Computed values

compound & symmetry & system & theory & remark & result \\
\hline
Mg3 Te4 Zn1 (210) surface & P-43m & Te-terminated, with 2 Mg beneath, from the bulk band edges & r²SCAN+rVV10 & - & electron affinity 3.66 eV \\
Ba5 Cr1 N5 (001) surface & C2/m & Ba-terminated, with N beneath & r²SCAN+rVV10 & - & work function 2.40 eV \\
RuIrF6 & R-3 & (0001) surface, ending in half a plane of Ir over 3 F, from the bulk band edges & r²SCAN & - & ionization energy 7.17 eV \\
Ag1 Al1 S1 Se1 & Cc & silver vacancy & r²SCAN with HSE06 band edges & further charges may be stable & transition level above valence band (0/-1) 0.43 eV; transition level below conduction band (0/-1) 2.25 eV \\
double perovskite Ba$_2$CaTeO$_6$ (100) surface & - & O-terminated, with 2 Ba beneath, from the bulk band edges & r²SCAN & - & electron affinity 0.51 eV \\
chi-WCo$_3$ & - & dilute Te solute & r²SCAN & it replaces W & heat of solution at saturation 1.95 eV; change of volume 4.0 Å³ per solute atom \\
Cs1 O12 Se2 Ta3 (0001) surface & P-3m1 & terminated by half a layer of Cs, with 3 O beneath & r²SCAN & - & tensile surface stress averaged over directions -0.2 N/m \\
CsGaTe2 & C2/c & (001) surface, ending in 2 Te over Cs & r²SCAN+rVV10 & - & tensile surface stress averaged over directions 0.1 N/m \\
bixbyite In2O3 & Ia-3 & Ga on In's site next to interstitial F & r²SCAN & Ga_In–F_i can rearrange into a lower defect & transition level above valence band (0/-1) 0.49 eV \\
ceria (CeO2) & Fm-3m & interstitial Zn & r²SCAN with HSE06 band edges & further charges may be stable & transition level above valence band (+2/+1) 3.08 eV; transition level below conduction band (+2/+1) 0.43 eV \\
rhombohedral La$_2$CoMnO$_6$ (10-14) surface & - & O-terminated, with O and La$_2$CoMnO$_2$ beneath & r²SCAN+U & - & surface energy 1.27 J/m² \\
Al1 O4 V1 & C2/m & magnesium at the aluminum position, growth conditions giving the lowest defect formation energy & r²SCAN with HSE06 band edges & - & formation energy with Fermi level in mid gap 1.52 eV \\
Ba1 Cu2 O2 & I4$_1$/amd & dysprosium at the copper position & r²SCAN with HSE06 band edges & further charges may be stable & unpaired electrons outside 4f shells (charge +2) 0.00; unpaired electrons outside 4f shells (charge +1) 1; unpaired electrons outside 4f shells (charge 0) 0.00 \\
Ag5 Ba2 La1 S6 (31-1) surface & C2/m & S-terminated, with Ag beneath, from the bulk band edges & HSE06 & - & electron affinity 2.93 eV \\
Bi1 Cu2 La1 O2 Se2 & P4mm & interstitial hydrogen atom & HSE06 & - & transition level above valence band (+1/0) 1.01 eV; transition level below conduction band (+1/0) 0.00 eV \\
O7 Si2 Y2 (210) surface & Pnma & O-terminated, with O and O beneath, from the bulk band edges & HSE06 & - & ionization energy 8.87 eV \\
Au1 Mo6 Te6 & C2 & - & r²SCAN+rVV10 & - & calculated layer band gap 0.00 eV \\
Fe1 Sc2 Si2 (20-1) surface & C2/m & Sc-terminated, with ScSi beneath & r²SCAN & - & moment within spheres of topmost atoms (Fe) 1.94 μB \\
triclinic SmBO$_3$ & - & zirconium at the samarium position, site multiplicity 2, Wyckoff letter i, coordinates 0.44, 0.22, 0.81 & HSE06 & 4f levels left out & transition level above valence band (+1/0) 4.92 eV; transition level below conduction band (+1/0) 2.04 eV \\
γ-TeO$_2$ & - & niobium at the tellurium position & DD-RSH-CAM & - & transition level above valence band (+1/-1) 3.13 eV; transition level below conduction band (+1/-1) 2.04 eV \\
W & Pm-3n & dilute Cu solute & r²SCAN & it replaces W & heat of solution from its element 1.18 eV; change of volume -4.9 Å³ per solute atom; strongest binding with a neighbouring vacancy 0.13 eV \\
Ge & - & single vacancy & HSE06 & - & net spin moment (charge -3) 1 μB; net spin moment (charge -4) 0 μB \\
K2 O3 Ti1 & Cmcm & niobium at the titanium position & DD-RSH-CAM & further charges may be stable & transition level above valence band (+1/0) 5.20 eV; transition level below conduction band (+1/0) 2.25 eV \\
Ca1 O4 Sr3 & Cmmm & calcium-on-strontium antisite, 4f site at (0.25, 0.25, 0.5), at the chemical potential limit giving the lowest defect formation energy & r²SCAN with HSE06 band edges & - & formation energy with Fermi level in mid gap 0.08 eV \\
SrGeTeO6 & P312 & Te on Ge's site & r²SCAN with HSE06 band edges & further charges may be stable & zero phonon line (hole capture at charge +1) 3.19 eV; relaxation energy (hole capture at charge +1) 1.31 eV; mean phonon energy (hole capture at charge +1) 71 meV; lower bound on the Huang Rhys factor (hole capture at charge +1) 18.5; classical barrier to nonradiative capture (hole capture at charge +1) 0.67 eV; emission peak if radiative (hole capture at charge +1) 1.88 eV \\
ZrBe5 & P6/mmm & (10-11) surface, ending in half a plane of Be over ZrBe2 & r²SCAN & - & work function 4.18 eV \\
Ba1 Se2 & C2/c & fluorine at the selenium position, growth conditions giving the lowest defect formation energy & r²SCAN+rVV10 with HSE06 band edges & - & formation energy with Fermi level in mid gap 1.14 eV \\
Ba2TiGe2O8 & P4bm & (110) surface, ending in GeO over 2 O, from the bulk band edges & HSE06 & - & ionization energy 7.56 eV \\
zircon-type ZrSiO$_4$ & - & nickel interstitial migration, 2+ charge state, unpaired electrons: 2 & HSE06 & - & migration barrier (along [0 0 1]) 0.74 eV \\
Fe2 Nb5 Se20 V1 & Pm & - & r²SCAN+rVV10 & - & layer thickness between outermost nuclei 7.72 Å; layer strain when freed -0.5 %; layer spacing in the crystal 8.31 Å; shortest contact between layers 3.13 Å \\
B1 Ge1 Li1 O4 & I-4 & silicon at the boron position, growth conditions giving the lowest defect formation energy & r²SCAN with HSE06 band edges & - & formation energy with Fermi level in mid gap 0.48 eV \\
Ca3Cu2Zn2As4 & P-3m1 & C on As's site, site 2d at 1/3 2/3 0.39, in the growth that favours it most & r²SCAN with HSE06 band edges & - & formation energy with Fermi level at valence band top (charge 0) 2.20 eV; formation energy with Fermi level at valence band top (charge -1) 2.21 eV \\